Computed values

formula	system	method	remark	mean d(M–O_3c) at the surface [Å]	average Bader charge of 3-fold coordinated surface O [e]	mean d(M–O_4c) at the surface [Å]	average Bader charge of 4-fold coordinated surface O [e]
free-standing (01-11) film of 6 cation layers cut from hexagonal (P-3m1) La2O3	each face with 3 O swapped for 2 F apiece per 55 Å² cell, 2 × 1 lateral supercell, indexing cell 3.9 × 3.9 × 6.1 Å	r²SCAN+rVV10	not checked against measurements	2.30	-1.34	2.38	-1.35